Computed values

We ran RPBE//rev-vdW-DF2 on the reaction Mo(PhMe)2(g) + 3 H2(g) → Mo(s) + PhMe(g) + 7/2 C2H4(g) (remark: this method missed its lab check, putting depositions too far uphill) and found that its electronic reaction energy is -1.04 eV, its reaction free energy with each gas at 1 bar (200 °C) is -1.81 eV, its reaction free energy with each gas at 1 bar (300 °C) is -2.05 eV and its reaction free energy with each gas at 1 bar (400 °C) is -2.27 eV.

We ran optB88-vdW//rev-vdW-DF2 on the reaction Rh(CH2CHCHCH2)Cp(g) + 5/6 chd(g) → Rh(s) + 3/2 C6H6(g) + CpH(g) + 4/3 H2(g) (chd: 1,3-cyclohexadiene) (remark: this method missed its lab check, putting depositions too far uphill) and found that its electronic reaction energy is -0.93 eV, its reaction free energy with each gas at 1 bar (200 °C) is -2.40 eV, its reaction free energy with each gas at 1 bar (300 °C) is -2.65 eV and its reaction free energy with each gas at 1 bar (400 °C) is -2.90 eV.

When the reaction Ir(EtCp)(cod)(g) + 9/2 CH3CH2OH(g) → Ir(s) + 9/2 CH3CHO(g) + 15/2 C2H4(g) (cod: 1,5-cyclooctadiene) is calculated with optB88-vdW//rev-vdW-DF2 (remark: this method missed its lab check, putting depositions too far uphill), the electronic reaction energy is 5.77 eV, the reaction free energy with each gas at 1 bar (200 °C) is -0.67 eV, the reaction free energy with each gas at 1 bar (300 °C) is -1.83 eV and the reaction free energy with each gas at 1 bar (400 °C) is -2.98 eV.

We ran RPBE//rev-vdW-DF2 on the reaction 1/2 [RuF5]2(g) + 5/6 B2H6(g) → Ru(s) + 5/3 BF3(g) + 5/2 H2(g) (remark: this method missed its lab check, putting depositions too far uphill) and found that its electronic reaction energy is -8.25 eV, its reaction free energy with each gas at 1 bar (200 °C) is -10.20 eV, its reaction free energy with each gas at 1 bar (300 °C) is -10.55 eV and its reaction free energy with each gas at 1 bar (400 °C) is -10.90 eV.